Simulation summary

r2SCAN+rVV10 run on freestanding (111)-oriented Hf0.5Zr0.5O2 thin film 5 cation layers thick, cut from the ferroelectric orthorhombic Pca2_1 phase, polar axis c, Hf and Zr in alternate planes, with 1 × (3 O replaced by 2 N) on each face per 45 Å² cell (remark: not checked against measurements) finished: ⟨q_Bader⟩ of cations in cation layer 1 (numbered from the surface that P points to) = 2.58 e, ⟨q_Bader⟩ of cations in cation layer 2 (numbered from the surface that P points to) = 2.61 e, ⟨q_Bader⟩ of cations in cation layer 3 (numbered from the surface that P points to) = 2.67 e, ⟨q_Bader⟩ of cations in cation layer 4 (numbered from the surface that P points to) = 2.63 e, ⟨q_Bader⟩ of cations in cation layer 5 (numbered from the surface that P points to) = 2.58 e
r2SCAN+rVV10 run on bare C54-TiSi2(001), (dimethylamino)trimethylsilane adsorbed, 1.57 nm² cell (remark: not checked against measurements; includes a rearrangement of the surface; the slab has a lower form) finished: molecular adsorption energy (negative if bound) = -1.21 eV
r2SCAN+rVV10 run on a free-standing (010) film of 6 cation layers cut from monoclinic (P21/c) HfO2, with 2 H2O taken up on each face per 26 Å² cell (remark: not checked against measurements) finished: mean cation–anion bond length in cation layer 1 (numbered from the surface, average of the two faces) = 2.125 Å, mean cation–anion bond length in cation layer 2 (numbered from the surface, average of the two faces) = 2.128 Å, mean cation–anion bond length in cation layer 3 (numbered from the surface, average of the two faces) = 2.126 Å
HSE run on 4H-SiC (P63mc), Cd on C's site, on the 2b site with 4 Si neighbours at a mean 1.88 Å finished: shortest Cd–Si bond length, q = -2 = 2.23 Å, off-center displacement of Cd (charge state -2) = 0.01 Å
r2SCAN+rVV10 with HSE06 band edges run on alpha-SnO (P4/nmm), interstitial H, with the pure elements as reservoirs (remark: an unsure finite-size correction; not checked against measurements) finished: formation energy with the Fermi level at midgap = 1.00 eV, stable charge state q at midgap E_F = 1 e
optB88-vdW//r2SCAN+rVV10 run on W (110), bare, reaction [S]* + HfCp(NMe2)3 → NMe2* + [S]Hf(C5H5)(NMe2)2* (HfCp(NMe2)3 = (cyclopentadienyl)tris(dimethylamido)hafnium) at a full inhibitor layer of benzenethiol (bound by PhSH → C6H5* + S* + ½ H2; 2.0 per nm²), 1.48 nm² cell (remark: not checked against measurements; from a constrained structure, not a true saddle) finished: E_TS − E(separated reactants) = 1.11 eV, activation energy E_a referenced to the adsorbed state = 2.27 eV
r2SCAN+rVV10 on r2SCAN geometries run on an extra Zn atom in amorphous LaAlO3, charge 0, mean over cells' lowest sites (remark: not checked against measurements; a learned potential made the glass) finished: heat of solution relative to bulk Zn = 1.42 eV, solution energy (atomic Zn reference) = -0.26 eV
harmonic transition-state theory on r2SCAN+rVV10//rev-vdW-DF2 run on CH3C(CH2)CH3* → CH3C(CH)CH3* + H* step on the Al-terminated γ-TiAl(110) slab (remark: the same calculation in rev-vdW-DF2 missed its lab check on barriers; the slab's lower magnetic state isn't used) finished: base-10 logarithm of the forward reaction rate constant in s⁻¹ at 200 °C = 5.0, base-10 logarithm of the forward reaction rate constant in s⁻¹ at 300 °C = 6.1, base-10 logarithm of the forward reaction rate constant in s⁻¹ at 400 °C = 6.9, log10 of the reverse reaction rate per site in s⁻¹ at unit coverages and 300 °C = 3.5, log10 of the reaction probability per gas-surface collision at 300 °C = -5.2
rev-vdW-DF2 run on reaction cyclo[CH2CH2CH2CH2CH]* → cyclo[CH2CH2CH2CHCH]* + H* on Al-terminated Al3Ta(110) (remark: this method missed its lab check) finished: forward activation barrier from the adsorbed reactant = 1.04 eV
r²SCAN run on amorphous form of InGaZnO4, Ga atom (bonded to 4 O; 2.11 Å from the defect) at an O vacancy holding one H (charge -1; as H on metal; the missing O was bonded to 1 In, 2 Ga and 1 Zn; nearest metals Ga at 1.8 Å, Ga at 2.1 Å, In at 2.3 Å, Zn at 2.4 Å and In at 3.7 Å) (remark: not checked against measurements; a learned potential made the glass; metals trap two of the electrons, and in HSE06 such forms are almost never as stable as charge +1; without the cell's charged background, about 0.2 eV higher per unit of positive charge; with the core hole its sign may differ) finished: initial-state contribution to the Ga 1s binding energy shift from the average over Ga atoms in the defect-free film = 0.71 eV, initial-state ΔBE(Ga 1s) vs. the same atom without the defect = 0.33 eV
PBE0-D3(BJ)//ωB97X-D3(BJ) run on gas-phase dissociative electron attachment e⁻ + SiF2(OiPr) → SiF2 + OiPr⁻ (remark: not checked against measurements) finished: 0 K thermochemical threshold energy = 1.30 eV
ωB97M-V//ωB97X-D3(BJ) run on gas-phase dissociative ionization e⁻ + InH2(SiMe3) → InH2⁺ + SiMe3 + 2 e⁻ (remark: not checked against measurements) finished: 0 K thermochemical threshold energy = 9.39 eV
PBEsol + Landauer transport run on hcp Ru(0001) / C54 TiSi2(001) junction, listed from the bottom up, matched at 3:1 surface cells, strained by up to 1%, close-packed rows parallel, with a the shortest axis and c the longest (remark: the same calculation in r2SCAN missed its lab check on sharp joins of pure metals; an idealized interface) finished: area-specific resistance = 1.63 fΩ m², electron reflection coefficient R (mean), bottom Ru side incidence = 79.1 %, mean electron reflection probability for incidence from the upper TiSi2 = 34.7 %, ballistic Landauer conductance per unit area = 0.3483 ×10¹⁵ S/m²
transition-state theory on optB88-vdW//r2SCAN+rVV10 run on NH2/NH-terminated amorphous Si3N4 (4.3 NH2/nm², 4.3 NH/nm²), reaction N-H* + Mo(C6H6)2 → N-Mo(C6H6)(C6H6·H)*, 1.16 nm² cell, gas at 10 Pa (remark: r2SCAN+rVV10 missed its lab check on sticking probabilities; a lower path may exist; an approximate top, which may be no true saddle; its edge-sharing tetrahedra may be unusually reactive; one patch of a glass that a learned potential made; the slab has a lower form) finished: log10[k(250 °C)/s⁻¹] for the adsorbed precursor state reacting = -4.2
LAK on r2SCAN geometries run on a-In–Ga–Zn–O with cation ratio In:Ga:Zn = 4:2:3, O atom (bonded to 3 In and 1 Ga; 2.79 Å from the defect) at an O vacancy (charge +2; the missing O was bonded to 3 In and 1 Ga; nearest metals In at 2.0 Å, In at 2.4 Å, In at 2.7 Å, Ga at 2.9 Å and In at 3.2 Å) (remark: such values missed their lab check; a learned potential made the glass) finished: ¹⁷O quadrupolar coupling constant C_Q = -2.49 MHz
r2SCAN + transition-state theory with a kT/h prefactor run on near-interface oxygen vacancy in a-ZrO2/a-SiO2, 1.2 Å into the amorphous ZrO2 from interface 1, total charge +1, reaction: H in the O vacancy → the vacancy + H on a nearby anion (remark: one path at one site in one model; an end point may not be fully relaxed; may include a change elsewhere in the stack; more than one step, with one saddle converged; the path dips below its start; not checked against measurements) finished: log10(k_f/s⁻¹) with zero-point energy correction at 125 °C = -19.0, log10(k_f/s⁻¹) with zero-point energy correction at 400 °C = -5.7